Computed values

Os2N3F3 [C2, #5] by PBEsol -> mean distance between the osmium site and the 5 closest atoms 1.906 Å